| formula | symmetry | system | theory | remark | result |
|---|---|---|---|---|---|
| Zr3PtS6Se2 | P3m1 | (0001)-plane biaxial strain: -3% | MACE-MPA-0+D3(BJ) (machine-learned potential) | - | ΔE vs. the undeformed cell 21.12 meV per atom; ⟨σ∥⟩ (tension positive) -5.376 GPa |
| CrN | I4/mmm | +2% biaxial strain in the (110) plane | PET-OMat-S (machine-learned potential) | - | ΔE vs. the undeformed cell 7.776 meV per atom; ⟨σ∥⟩ (tension positive) 7.234 GPa |
| HfVO4 | C2/m | +2.4% biaxial strain in the (001) plane | PET-OMat-S (machine-learned potential) | - | ΔE vs. the undeformed cell 13.07 meV per atom; ⟨σ∥⟩ (tension positive) 6.203 GPa |
| antiperovskite Sr3SnO | Pm-3m | (001)-plane biaxial strain: -2% | MACE-MPA-0 (machine-learned potential) | - | ΔE vs. the undeformed cell 7.187 meV per atom; ⟨σ∥⟩ (tension positive) -2.188 GPa |
| MgZn3Hg2Te6 | C2 | (001)-plane biaxial strain: -0.8% | PET-OMAD-S (machine-learned potential) | - | ΔE vs. the undeformed cell 0.550 meV per atom; ⟨σ∥⟩ (tension positive) -0.363 GPa |
| AgRu2Al3In | Amm2 | (001)-plane biaxial strain: +3.6% | PET-OMat-S (machine-learned potential) | - | ΔE vs. the undeformed cell 20.38 meV per atom; ⟨σ∥⟩ (tension positive) 5.532 GPa |
| Si3Ge7 | I-4m2 | +0.8% strain applied along the [100] axis | GFN1-xTB (tight binding) | - | ΔE vs. the undeformed cell 0.470 meV per atom; uniaxial stress (+ tensile, − compressive) 0.782 GPa |
| Sb2Se2Te | R-3m | -1% strain applied along the [11-20] axis | r2SCAN+D3(BJ) | - | ΔE vs. the undeformed cell 0.578 meV per atom; uniaxial stress (+ tensile, − compressive) -0.649 GPa |
| Ga5Al3P8 | Amm2 | uniaxial ε_[001] = -3%, ε⊥ = 0 | SOGGA | - | ΔE vs. the undeformed cell 7.916 meV per atom; uniaxial stress (+ tensile, − compressive) -4.093 GPa |
| NbMoIr6 | P-6m2 | +2.4% uniaxial strain along [1-100] | r²SCAN | - | ΔE vs. the undeformed cell 13.15 meV per atom; uniaxial stress (+ tensile, − compressive) 11.78 GPa |
| Pd2Pt7AuAg | Cm | -0.5% biaxial strain in the (010) plane | EAM (force field) | - | ΔE vs. the undeformed cell 0.480 meV per atom; ⟨σ∥⟩ (tension positive) -1.032 GPa |
| Be5Fe | F-43m | +1.5% strain applied along the [001] axis | PET-OMat-S (machine-learned potential) | - | ΔE vs. the undeformed cell 1.026 meV per atom; uniaxial stress (+ tensile, − compressive) 2.651 GPa |
| SrGe2I6 | C2/m | +2% biaxial strain in (001), no Poisson relaxation | LDA | - | ΔE vs. the undeformed cell 3.948 meV per atom; ⟨σ∥⟩ (tension positive) 0.804 GPa |
| CuAuInAlTe4 | I-4 | (110)-plane biaxial strain: -1.6% | PET-OMAD-S (machine-learned potential) | - | ΔE vs. the undeformed cell 3.504 meV per atom; ⟨σ∥⟩ (tension positive) -1.224 GPa |
| CsScH2P2O8 | P21/c | +4.5% uniaxial strain along [100], other dimensions held | r2SCAN+D3(BJ) | - | ΔE vs. the undeformed cell 8.510 meV per atom; uniaxial stress (+ tensile, − compressive) 4.714 GPa |
| Ag2HgSiSe3Te | Cm | +1.5% biaxial strain in (010), no Poisson relaxation | PET-OMat-S (machine-learned potential) | - | ΔE vs. the undeformed cell 3.824 meV per atom; ⟨σ∥⟩ (tension positive) 1.392 GPa |
| LiCu2AgZrSe4 | P-42m | strained +4.5% in shear between [001] and [100] | PET-MAD-S 1.6 (machine-learned potential) | - | ΔE vs. the undeformed cell 1.689 meV per atom; shear stress component 0.543 GPa |
| SiO2 | P212121 | +1% biaxial strain in the (010) plane | BKS (force field) | - | ΔE vs. the undeformed cell 0.426 meV per atom; ⟨σ∥⟩ (tension positive) 0.475 GPa |
| rocksalt rubidium fluoride | Fm-3m | -1% strain applied along the [110] axis | PET-OMat-S+D3(BJ) (machine-learned potential) | - | ΔE vs. the undeformed cell 0.245 meV per atom; uniaxial stress (+ tensile, − compressive) -0.334 GPa |
| W | Pm-3n | -1% uniaxial strain along [111] | SevenNet-l3i5 (machine-learned potential) | - | ΔE vs. the undeformed cell 0.966 meV per atom; uniaxial stress (+ tensile, − compressive) -1.877 GPa |
| Ag2CuF4 | Cmce | +0.5% biaxial strain in the (001) plane | SevenNet-0 (machine-learned potential) | doubtful: it relaxed to a cell whose proportions differ from the given one's by over 8% | ΔE vs. the undeformed cell 0.082 meV per atom; ⟨σ∥⟩ (tension positive) 0.177 GPa |
| Mn6O | P-31m | -1.5% strain applied along the [11-20] axis | CHGNet 0.3.0 (machine-learned potential) | doubtful: it relaxed to a cell whose proportions differ from the given one's by over 8% | ΔE vs. the undeformed cell 0.999 meV per atom; uniaxial stress (+ tensile, − compressive) -2.279 GPa |
| Fe4CoPd2Ni | I4/mmm | -1.2% biaxial strain in the (001) plane | SevenNet-l3i5 (machine-learned potential) | - | ΔE vs. the undeformed cell 2.493 meV per atom; ⟨σ∥⟩ (tension positive) -2.755 GPa |
| Y3ZnGa2 | I4/mmm | +3% biaxial strain in (001), no Poisson relaxation | SevenNet-0 (machine-learned potential) | - | ΔE vs. the undeformed cell 16.54 meV per atom; ⟨σ∥⟩ (tension positive) 3.601 GPa |
| triclinic CaGe2O5 | - | (010)-plane biaxial strain: +1% | r²SCAN | - | ΔE vs. the undeformed cell 1.828 meV per atom; ⟨σ∥⟩ (tension positive) 2.876 GPa |
| Pb4SnSe3Te2 | R3m | (11-20)-plane biaxial strain: -0.75% | PET-OMat-S (machine-learned potential) | - | ΔE vs. the undeformed cell 0.750 meV per atom; ⟨σ∥⟩ (tension positive) -0.528 GPa |
| Hf2Sn3Se10 | C2/m | (001)-plane biaxial strain: +1.5% | r2SCAN+D3(BJ) | - | ΔE vs. the undeformed cell 2.549 meV per atom; ⟨σ∥⟩ (tension positive) 1.064 GPa |
| Hf3NbO8 | P-4m2 | (001)-plane biaxial strain: -1.5% | rev-vdW-DF2 | - | ΔE vs. the undeformed cell 9.014 meV per atom; ⟨σ∥⟩ (tension positive) -9.237 GPa |
| Co2Ni9As | P4/mmm | -0.8% biaxial strain in the (001) plane | CHGNet 0.3.0 (machine-learned potential) | - | ΔE vs. the undeformed cell 0.609 meV per atom; ⟨σ∥⟩ (tension positive) -1.151 GPa |
| In5GaSb5As | P3m1 | (0001)-plane biaxial strain: -0.75% | N12 | - | ΔE vs. the undeformed cell 1.166 meV per atom; ⟨σ∥⟩ (tension positive) -0.725 GPa |
| Cu2GeSSe2 | Cmc21 | strained +3.38% in shear between [100] and [010] | PBEsol | - | ΔE vs. the undeformed cell 2.166 meV per atom; shear stress component 1.025 GPa |
| D019 Fe3Ga | P63/mmc | (0001)-plane biaxial strain: +1.5% | CHGNet 0.3.0 (machine-learned potential) | - | ΔE vs. the undeformed cell 2.657 meV per atom; ⟨σ∥⟩ (tension positive) 2.103 GPa |